r2SCAN+U+rVV10 gives Ge2VF8 (P-1) a field gradient Vzz (Ge) of -20.6 ×10²¹ V/m², a field gradient's asymmetry (Ge) of 0.30, a quadrupole coupling size (Ge) of 97.5 MHz, a highest NQR line (Ge) of 16.1 MHz, a field gradient Vzz (V) of -0.98 ×10²¹ V/m² and a field gradient's asymmetry (V) of 0.67. r2SCAN+rVV10 gives K₃Ac₃PaS₈ (No. 166) a net moment of 0.07 μB per atom. r2SCAN gives Mo₆FeNi₃N₂ (No. 4) a states at the Fermi level per eV per atom of its element (Mo 4d) of 0.57, a states at the Fermi level per eV per atom of its element (Fe 3d) of 0.90, a states at the Fermi level per eV per atom of its element (Ni 3d) of 0.67 and a states at the Fermi level per eV per atom of its element (N 2p) of 0.11. r2SCAN shifted to the HSE06 gap gives CaBi2O(PO4)2 (Pnma) a refractive index at long wavelengths of 1.92, an electronic permittivity of 3.68, a refractive index at 589 nm of 1.96, a birefringence at long wavelengths of 0.083, a birefringence at 589 nm of 0.087 and a Abbe number of 29. r2SCAN predicts that Mg₂RuPt₉ (No. 123) has a states at Fermi level with spin-orbit coupling of 0.77 per eV per atom and a cohesive energy with spin-orbit coupling of 5.05 eV/atom. r2SCAN+rVV10 gives BiKrF₇ (No. 14) a mean Bader basin volume (Bi) of 11.9 Å³, a mean Bader basin volume (Kr) of 22.8 Å³ and a mean Bader basin volume (F) of 15.9 Å³. r2SCAN predicts that CaAg₄Bi (No. 216) has a calculated band gap of 0.00 eV. HSE06 gives CsAu₂AsSe₄ (No. 23) a calculated band gap of 1.52 eV. r2SCAN+rVV10 shifted to the HSE06 gap predicts that C₁₈H₂₀Au₂N₈ (No. 2) has a refractive index at 589 nm (at 24° from b) of 1.67, a refractive index at 589 nm (at 40° from a) of 1.93 and a refractive index at 589 nm (at 40° from c) of 2.01. r2SCAN gives FeAsP (No. 10) a nearest neighbours (Fe–P) of 2.29 Å and a nearest neighbours (Fe–As) of 2.31 Å. r2SCAN gives Pt₂AgZn₆ (No. 12) a calculated band gap of 0.00 eV. r2SCAN gives Au2Zn2Ga (Pmmn) an absorption of a small sphere in water (400 to 700 nm) of 16 μm²/μm³ and an absorption of a small sphere in water (700 to 1350 nm) of 1.9 μm²/μm³.